DFT results

When Pt3Pd3S11Cl (C2/m) (middle pair) is calculated with rVV10, the interaction energy of the pair (negative for attraction) is 0.306 eV.

When the (11-20) face of Ba<sub>2</sub>Zn<sub>2</sub>O<sub>2</sub>SeTe (No. 156) (slab thickness = 4.2 Å) is calculated with r²SCAN, the electron affinity is 1.50 eV.

We ran HSE12 on the (010) face of Sc<sub>2</sub>TiRu<sub>3</sub>Si<sub>3</sub> (No. 38) (slab thickness = 11.6 Å) and found that its density of states within about 0.2 eV of the Fermi level is 0.348 states/eV per atom.

When neutral hydrogen at an interstitial site in defect chalcopyrite HgGa<sub>2</sub>S<sub>4</sub> (No. 82) (35-atom host supercell, chemical potentials taken from the elemental phases) is calculated with PBEsol+D3(BJ) (remark: doubtful: it includes the strain energy of another functional's geometry), the defect formation energy is 1.33 eV.